DFT results

[rVV10] C10H14O4Pt (P-1), -2.4% isotropic strain within the (001) plane: electron effective mass = 2.33 m_0
[PBEsol] P2S2Se (Immm): theoretical energy gap = 0.00 eV
[MACE-MPA-0 (machine-learned potential)] La3Pd2Ge4 (C2/m), +1% uniaxial strain along [010]: ΔE vs. the undeformed cell = 0.619 meV atom⁻¹, uniaxial normal stress (compression negative) = 0.851 GPa
[r2SCAN+rVV10] Sn2NbSe2Te4 (P3m1): theoretical energy gap = 0.00 eV
[HSE06] ordered Ge0.75Sn0.25C (Pm): density of states within about 0.2 eV of the Fermi energy = 0.152 states/eV per atom
[PBEsol] Ag6AsPS6 (R3), at a pressure of 1.5 GPa: electron effective mass = 0.46 m_0
[PET-OMat-S (machine-learned potential)] Zn5Mg2Se2Te5 (R3m): volume per atom = 29.0 A^3/atom
[EV93] NiLuLiSi (F-43m): electron effective mass = 0.65 m_0
[OFR2] Tl2BaPtO4 (I-4m2) (remark: doubtful: a missing or small moment may come from starting with too little spin, or none): theoretical energy gap = 0.00 eV
[PBEsol] Nb3W2 (C2/m): Debye temperature from elastic wave velocities = 290.6 K
[PBEsol] BaGeBr6 (Fm-3m) (remark: doubtful): mean electronic dielectric constant ε∞ = 3.459, orientationally averaged refractive index in the long-wavelength limit = 1.860
[r2SCAN] Ag5K7Sb4O16 (P2) (remark: doubtful): hole effective mass mh* harmonically averaged over directions = 2.320 m_0